bare Al(111) slab, C atom (in C4H10AlO; bonded to 3 H and C; one of 2 alike) of the adsorbed product of the step AlMe2(OiPr) → AlMe(OiPr)* + Me*, coverage = 0.91/nm2 | r2SCAN ΔSCF on r2SCAN+rVV10 geometries (remark: not checked against measurements; the product may have lower forms; the hole is probably overscreened in this small cell) | core-level C 1s binding-energy shift (relative to C bonded to 3 H and C in gaseous AlMe2(OiPr), after adding the adsorbate-free surface's work function): -0.75 eV | final-state (screening) part of the C 1s shift (relative to C bonded to 3 H and C in gaseous AlMe2(OiPr), after adding the adsorbate-free surface's work function): -1.70 eV
amorphous In-Ga-Zn oxide (In:Ga:Zn = 1:1:4), Zn atom (bonded to 4 O at 1.90 to 2.02 Å), defect-free, quenched sample 5 | r2SCAN with semicore states (remark: such values missed their lab check; a learned potential made the glass) | quadrupole coupling C_Q of ⁶⁷Zn: 18.0 MHz
HfZrO4 [Pc], N on O's site next to W on Hf's site, polar orthorhombic phase, Hf and Zr in alternate (001) planes, charge -1, spin 1, on the O site with 2 Hf and 2 Zr at a mean 2.19 Å, about C1 symmetry, nucleus: Zr with 7 O at 2.04 to 2.25 Å, 3.44 Å from the atom with the most spin | hybrid DFT (HSE06) (remark: hardly checked against measurements for such a metal; the isotropic part lacks core polarization) | axial ⁹¹Zr hyperfine coupling b (A∥ = a + 2b): -0.30 MHz
Os<sub>2</sub>Al<sub>3</sub> [I4/mmm, tetragonal], self-supporting film (orientation (001), thickness 1.42 nm), atomic layers: 10, termination: Al on Os (both surfaces), as-cut outer layer spacing: 1.26 Å | PBEsol on rescaled r2SCAN geometries (remark: this method missed its lab check on elements' work functions) | work function: 3.30 eV
clausthalite (PbSe), point defect Al<sub>Pb</sub>, μ<sub>i</sub> = μ<sub>i</sub>(pure element) for every species | rev-vdW-DF2 with HSE06 band edges (remark: not checked against measurements) | formation energy with Fermi level in mid gap: 0.03 eV | most stable charge with Fermi level in mid gap: 1 e
Ge<sub>4</sub>SeS<sub>3</sub> [P-1, triclinic], point defect Ta<sub>Ge</sub>, ordered alloy, Wyckoff site 2i with 3 S neighbors at an average distance of 2.44 Å, chemical potentials of the pure elements | r2SCAN+rVV10 with HSE06 band edges (remark: not checked against measurements) | formation energy with Fermi level in mid gap: 0.56 eV | most stable charge with Fermi level in mid gap: 0.00 e
β-Ga<sub>2</sub>O<sub>3</sub>, point defect P<sub>O</sub>, O site, CN = 3 (Ga), d<sub>avg</sub> = 1.91 Å, M = 1 μB (q = +2), 0 μB (q = +1), metastable at q = +1 | DFT (r2SCAN) (remark: one charge is never the lowest (negative U); such values missed their lab check) | relaxation energy (charge +2, from the geometry of charge +1): 1.03 eV | Huang Rhys factor (charge +2, from the geometry of charge +1): 30 | effective phonon energy (charge +2, along the +2/+1 configuration coordinate): 28 meV | relaxation energy (charge +1, from the geometry of charge +2): 1.10 eV | Huang Rhys factor (charge +1, from the geometry of charge +2): 30 | effective phonon energy (charge +1, along the +2/+1 configuration coordinate): 30 meV
1,5-cyclooctadiene adsorbed on Rh(100), cod: 1,5-cyclooctadiene | r2SCAN+rVV10//rev-vdW-DF2 (remark: the same calculation in rev-vdW-DF2 missed its lab check) | adsorption energy (negative if bound): -2.82 eV | formation energy (against CH4(g) and H2(g)): 6.39 eV
NiCp(NO) adsorbed on Al/Ni-terminated NiAl(110) precovered with 12.8 Al per nm², 0.94 nm² cell | r2SCAN+rVV10//rev-vdW-DF2 (remark: the same calculation in rev-vdW-DF2 missed its lab check on clean surfaces; the surface itself rearranges; it binds differently on the clean surface) | change in adsorption energy from the clean surface (positive if weaker): -0.94 eV
Cl atom elimination from CoCl(CO)<sub>3</sub> upon gas-phase electron capture to leave the Co(CO)<sub>3</sub>⁻ anion | CCSD(T)//ωB97X-D3(BJ) (remark: not checked against measurements; a large triples correction; a ground state's spin is unsure) | thermochemical threshold energy at 0 K: 1.27 eV
bare Ti(0001) slab, C atom (in C5H7O; bonded to 2 C, and to 3 Ti of the surface) of reacted acetylacetone (enol) (split into C5H7O (on Ti), O (on Ti) and H (on Ti)), coverage = 0.84/nm2 | PBEsol ΔSCF on r2SCAN+rVV10 geometries (remark: its lab check passed, but had no case like this; other products may be lower) | core-level C 1s binding energy (from the Fermi level, calibrated to one measured line): 283.82 eV
iron adatom on copper (110) | transition-state theory on RPBE with r2SCAN+rVV10's prefactor (remark: the same calculation in r2SCAN+rVV10 missed its lab check on barriers; the adatom is metastable, as it's lower once it enters or rearranges the surface) | rate per path of hopping in the second easiest direction (25 °C): 2.5e-10 s⁻¹ | rate per path of hopping in the second easiest direction (100 °C): 7.7e-06 s⁻¹ | rate per path of hopping in the second easiest direction (250 °C): 1.0 s⁻¹ | rate per path of hopping in the second easiest direction (400 °C): 690 s⁻¹
bare α-Al2O3(1-102), etch step *Al + *OH + HCl(g) → *Al-Cl + H2O(g) (HCl turning OH into H2O; once the site has reacted with 1 HCl), 1.22 nm² cell | RPBE//r2SCAN+rVV10 (remark: not checked against measurements; a higher saddle may lie on the way; the saddle covers only a later part of the step) | activation barrier (from the adsorbed state): 0.66 eV | transition-state energy (relative to the separated reactants): 0.60 eV
amorphous In-Ga oxide (In:Ga = 3:1), O atom (bonded to 2 In and 1 Ga; 2.65 Å from the defect) at interstitial H (charge +1; as a hydroxyl; nearest metals Ga at 2.2 Å, In at 2.6 Å, In at 3.0 Å, Ga at 3.1 Å and In at 3.2 Å) | LAK on r2SCAN geometries (remark: such values missed their lab check; a learned potential made the glass) | quadrupole coupling C_Q of ¹⁷O: 4.05 MHz
α-cristobalite SiO<sub>2</sub>(101) surface with a single-silanol density of 4.9 nm⁻², reaction O-Co(iPr-amd)* + H2O + H2O → O-Co(OH)* + HiPr-amd + H2O (co-reactant's ligand exchange; following O-H* + Co(iPr-amd)2 → O-Co(iPr-amd)* + HiPr-amd; the grafted Co is bonded to one O and one OH of the surface; iPr-amd = N,N'-diisopropylacetamidinato), 1.63 nm² supercell | r2SCAN+rVV10 (remark: the reference surface isn't in its lowest form; the reference surface relaxed to a lower form) | H-O distance at the transition state (a bond that the reaction forms): 1.28 Å | H-N distance at the transition state (a bond that the reaction forms): 1.25 Å | Co-O distance at the transition state (a bond that the reaction forms): 1.96 Å | O-H distance at the transition state (a bond that the reaction breaks, shorter of two): 1.14 Å | O-H distance at the transition state (a bond that the reaction breaks, longer of two): 1.25 Å | Co-N distance at the transition state (a bond that the reaction breaks, shorter of two): 1.97 Å
the reaction SiH2Cl2* → SiH2Cl* + Cl* on Si-terminated CoSi2(111) precovered with 4.0 (Cp) per nm², 1.49 nm² cell | harmonic transition-state theory on RPBE//rev-vdW-DF2 (remark: the layer has a lower arrangement that the search missed; the barrier may be too low, as DFT didn't follow the whole path) | log10 of the reaction probability per collision from the gas (300 °C, if the layer doesn't block it): -24.6
anatase TiO<sub>2</sub>/ZrO<sub>2</sub> (001) superlattice, 2/1 periodicity in cation planes, stress-free C2/c structure, ideal anatase frame with a ≤ b | DFT-PBEsol (remark: the same calculation in r2SCAN+rVV10 missed its lab check) | soft-mode frequency along a: 213 cm-1 | soft-mode frequency along b: 213 cm-1 | soft-mode frequency along c: 155 cm-1 | soft-mode share of the ionic permittivity along a: 0.17 | soft-mode share of the ionic permittivity along b: 0.17 | soft-mode share of the ionic permittivity along c: 0.10
bare (-111) surface of the monoclinic polymorph of ZrO<sub>2</sub>, ordered monolayer of the amine C6H7N (R-NH2 → RNH2*, R = phenyl) | r2SCAN+rVV10 on rev-vdW-DF2 geometries (remark: this kind of calculation missed its lab check) | packing density with the lowest energy per molecule (out of 2.25 and 4.51): 2.25 molecules/nm²
TaN [P-62m], dissolved Au, rich limits set by the pure elements or spontaneous vacancies, ignoring other compounds | PBEsol on r2SCAN geometries (remark: the same calculation in r2SCAN missed its lab check; may not be converged with the cell's size; this route is in doubt) | equilibrium activation energy of diffusion by Ta vacancies, from its most stable site (Ta-rich): 6.78 eV | equilibrium activation energy of diffusion by Ta vacancies, from its most stable site (N-rich): 4.09 eV
2H-AlN, point defect As<sub>i</sub>, neutral charge state, 1 unpaired electron, defect concentration 1 × 10²⁰ cm⁻³ | PBEsol (partly with r2SCAN force constants) + T-matrix and Boltzmann transport (remark: the same calculation in r2SCAN missed its lab check; leaves out scattering by the defect's spin or reorientation) | lattice thermal conductivity at 300 K (perpendicular to c): 87.7 W/(m K) | lattice thermal conductivity at 300 K (along c): 90.0 W/(m K)
Co-doped Σ5 (001) twist grain boundary of fcc Ir, dopant on Ir site, 1.35 dopant atoms/nm² | DFT (r2SCAN) | shortest Co-Ir distance: 2.65 Å | Bader charge of the Co solute: 0.58 e | expansion normal to the boundary, relative to the clean one: -0.03 Å
Si(001) with an overlayer of Al<sub>2</sub>O<sub>3</sub>, O vacancy (charge 0; 2.8 Å into the amorphous Al2O3 from the interface; nearest its centre are Al at 1.6 Å, Al at 1.7 Å and Al at 2.2 Å) in a stack | PBEsol on HSE06 geometries (remark: atoms' shifts narrowly missed their lab check; one small model of the interface) | initial-state O 1s binding-energy shift caused by the defect (one atom 2.9 Å from the defect's centre, the lower in value of 2 sorts there): -0.07 eV | initial-state O 1s binding-energy shift caused by the defect (one atom 2.9 Å from the defect's centre, the higher in value of 2 sorts there): 0.03 eV | initial-state O 1s binding-energy shift caused by the defect (one atom 3.1 Å from the defect's centre): -0.13 eV | initial-state Al 2p binding-energy shift caused by the defect (one atom 3.1 Å from the defect's centre): 0.12 eV | initial-state O 1s binding-energy shift caused by the defect (one atom 3.2 Å from the defect's centre): -0.02 eV | initial-state O 1s binding-energy shift caused by the defect (one atom 3.3 Å from the defect's centre, the 3rd highest in value of 3 sorts there): -0.17 eV
AlSb [F-43m, cubic], under uniaxial tension along [100], all other stress components relaxed | DFT (r2SCAN) | lowest phonon frequency (over a small supercell's wavevectors without the translations, negative if imaginary, at 27.5% tensile strain): 1.45 THz
dimerized Si(100) slab (2×1 reconstruction, one terminal H per dimer atom), band of the bend of CH bonded to two C (the 9th highest in wavenumber of 9 such; one mode per cell) at the reacting site after the step Si-H* + SiPh(OMe)3 → Si-SiPh(OMe)2* + MeOH, 1.2 nm² surface cell | rev-vdW-DF2 (remark: the product may have lower forms) | harmonic wavenumber: 690 cm-1